1. Si(001)–Si₄O₅N₂ interface, N atom (bonded to 3 Si at 1.69 to 1.94 Å; 4.3 Å from the defect's centre; 1.8 Å into the amorphous Si4O5N2 from the interface) at a Si dangling bond (backed by three Si, a model of the Pb1 centre) with added O (charge -1; 0.2 Å into the Si from the interface) in a stack: PBEsol ΔSCF on HSE06 geometries (remark: atoms' shifts narrowly missed their lab check; one small model of the interface) N 1s core-level shift relative to the same atom in the defect-free structure -1.20 eV, initial-state contribution to the N 1s core-level shift relative to the same atom without the defect -0.93 eV, final-state contribution to the N 1s core-level shift relative to the same atom without the defect -0.27 eV
2. perovskite BaZrO3 with 1 Ce for Zr in 8 formula units, stress-free, space group R-3, pseudocubic axes a ≤ b ≤ c, single domain at 0 K and fixed strain: PBEsol (remark: not checked against measurements) effective k value along c over ±1 MV/cm 56.9, induced polarization along c at 1 MV/cm 4.95 μC cm⁻², stored energy density at 1 MV/cm along the c axis 2.46 J/cm³
3. monoclinic gallium(III) oxide, W_Ga center, Ga(oct) site, q = +2, 1 unpaired electron: HSE06 interatomic distance r between W and its 5th–6th closest O atoms 2.07 Å, radial spring constant between tungsten and the 5th to 6th closest oxygen atoms 5.4 eV/Å²
4. a-InGaZnO₄ at a low density of 4.75 g/cm³, O atom (neighbours Ga at 1.89 Å (which has 4 O), Zn at 2.00 Å (2 O), Zn at 2.13 Å (4 O), In at 2.21 Å (5 O); 2.5 Å from the defect) at an O vacancy (charge 0; the missing O was bonded to 2 In and 1 Zn; nearest metals Zn at 1.6 Å, In at 1.9 Å, In at 2.5 Å, Ga at 3.0 Å and Ga at 3.5 Å): r2SCAN with half a core hole (remark: such values missed their lab check; a learned potential made the glass) O K-edge XAS onset shift vs. the same atom in the defect-free structure -0.74 eV, shift of the intensity-weighted mean energy of the O K-edge absorption vs. the same atom with the defect absent -0.17 eV
5. amorphous In-Ga-Zn oxide (In:Ga:Zn = 2:1:2), Zn atom (neighbours O at 1.90, 1.96, 2.03 and 2.08 Å; nearest metal Zn at 2.68 Å; 3.79 Å from the defect) at interstitial H (charge +1; as a hydroxyl; nearest metals Zn at 2.4 Å, Zn at 2.5 Å, Zn at 2.5 Å, In at 2.6 Å and In at 3.0 Å): r2SCAN (remark: not checked against measurements; a learned potential made the glass; includes a lasting rearrangement of the glass; without the cell's charged background, about 0.2 eV higher per unit of positive charge; with the core hole its sign may differ) initial-state contribution to the Zn 1s binding energy shift from the average over Zn atoms in the defect-free film 0.08 eV, initial-state Zn 1s core-level binding energy shift relative to the same atom in the defect-free structure 0.40 eV
6. wurtzite aluminum nitride, Sb_N center, charge +3, spin 3/2, about C3v symmetry, nucleus: N with 4 Al at 1.83 to 1.92 Å, 3.17 Å from the atom with the most spin, mean of 6 alike: DD-PBE0 on HSE06 geometries (remark: the ground state is unsure) isotropic part of the nitrogen-14 hyperfine tensor 3.34 MHz, ¹⁴N dipolar HFCC A_dip (A∥ = A_iso + 2A_dip) 1.54 MHz, N↑ − N↓ in the atom's Voronoi cell 0.084 electrons
7. baddeleyite (zirconium dioxide), C_O–Sr_Zr center, charge +1, spin 1/2, on the O site with 3 Zr at a mean 2.09 Å, about C1 symmetry, nucleus: C with 2 O at 1.35 to 1.44 Å, 3 Zr at 2.43 to 2.77 Å and 1 Sr at 2.54 Å, part of the defect and with the most spin: HSE06 (remark: this charge is never the stable one) ¹³C hyperfine A-tensor eigenvalue closest to zero 41.7 MHz, middle principal component of the carbon-13 HFC tensor (ordered by magnitude) 45.6 MHz, largest-magnitude principal value of the ¹³C hyperfine tensor 219 MHz, core-polarization contribution to the ¹³C isotropic hyperfine coupling constant -64.7 MHz
8. zinc-blende GaP (F-43m), Mg on Ga's site next to a vacancy of P, charge -3, spin 1/2, about Cs symmetry, nucleus: P with 4 Ga at 2.35 to 2.45 Å, 2.45 Å from the atom with the most spin, mean of 2 alike: PBEsol on HSE06 geometries N↑ − N↓ in the atom's Voronoi cell 0.018 electrons
9. (Sc, V) co-doped monoclinic Hf₀.₅Zr₀.₅O₂ (P21/c) with 9.38% Sc and 9.38% V on the cation sites, fully relaxed, single Hf₁₃Zr₁₃Sc₃V₃O₆₄ SQS: LDA (remark: not checked against measurements) shortest pseudocubic lattice parameter 5.031 Å, second-longest pseudocubic lattice parameter 5.105 Å, longest pseudocubic lattice constant 5.230 Å
10. Ni(CH3CH(CH2)CH3)(tmeda)Cl adsorbed on Al-terminated Ni2Al3(10-11), tmeda: tetramethylethylenediamine: optB88-vdW//rev-vdW-DF2 (remark: the same calculation in rev-vdW-DF2 missed its lab check; some starts fell apart, so it may be short-lived) ΔE_form, energy zero set by solid Ni and CH₄, NH₃, HCl and H₂ gases 6.42 eV
11. clean (110) surface of RuAl, C atom (bonded to 3 H and N, and to Ru of the surface; one of 4 alike) of intact adsorbed Ta(NMe2)5, surface concentration Γ = 1.00 nm⁻²: PBEsol ΔSCF on r2SCAN+rVV10 geometries (remark: not checked against measurements; at best metastable, as a reacted form is lower) C 1s XPS chemical shift vs. C bonded to 3 H and N in gas-phase Ta[N(CH3)2]5 (adsorbate-free surface work function added) -0.78 eV
12. aluminum and chlorine co-doped monoclinic Hf₀.₅Zr₀.₅O₂ (P21/c) with cation-site and anion-site dopant fractions of 6.25% and 3.12% respectively, fully relaxed, single Hf₁₅Zr₁₅Al₂O₆₂Cl₂ SQS: r2SCAN (remark: not checked against measurements) mean electronic dielectric constant 4.63
13. PH₃ on unterminated 4H-SiC(11-20), coverage 0.93 per nm², reacted: split into PH2 (on C) and H (on Si), 1 P-H bond opened: rev-vdW-DF2//r2SCAN+rVV10 (remark: the same calculation in r2SCAN+rVV10 missed its lab check; other products may be lower) adsorption energy of the reacted state relative to the gas-phase molecule (negative if exothermic) -2.52 eV
14. aqueous conversion of [Sn(NH2OH)2(H2O)2]²⁺ (distorted seesaw, singlet, ligand bound by 2 O on N, protonated at amine N ×2) to [Sn(NH2OH)2(H2O)]²⁺ (trigonal pyramidal, singlet, ligand bound by 2 O on N, protonated at amine N ×2), balanced by liquid water; ligand, in any protonation state: hydroxylamine: PBE0-D3(BJ)/SMD//B3LYP-D4 with no outer waters (remark: not checked against measurements) standard Gibbs energy difference (products − reactants) at 25 °C 2.6 kJ/mol
15. α-cristobalite SiO2(101) with 4.9 single silanols per nm², etch step (*NH)SiF2(CH3) + HF(g) → *NH2 + SiF3(CH3)(g) (HF breaking the last Si-N back bond), 1.63 nm² cell: RPBE//r2SCAN+rVV10 (remark: r2SCAN+rVV10 missed its lab check on barriers) activation energy from the adsorbed state 0.61 eV, ΔE‡ measured from the separated reactants 0.39 eV, backward activation energy E_a,b (adsorbed products as reference) 1.19 eV, maximum energy increase from any state to any later state along the reaction path, counting desorption 0.61 eV
16. (0001) face of hexagonal-phase La₂O₃ after hydroxylation, with OH at an areal density of 10.0 nm⁻², Zr atom (in C7H11NZr; bonded to N and 5 C, and to 3 O of the surface) of the adsorbed product of the step O-H* + O-Zr(C5H5)(NMe2)2* → (O)2Zr(C5H5)(NMe2)* + HNMe2 (earlier: ZrCp(NMe2)3 binds at O-H and loses NMe2 as HNMe2), surface concentration Γ = 0.83 nm⁻²: PBEsol ΔSCF on r2SCAN+rVV10 geometries (remark: not checked against measurements; one of several forms of this termination; the surface is metastable, as it has a lower form; the product may have lower forms; a little less sure, as it converged slowly; less sure for a transition metal in a compound) core-electron binding-energy shift, Zr 3d5/2, relative to Zr bonded to 3 N and 5 C in ZrCp(NMe2)3 gas -1.27 eV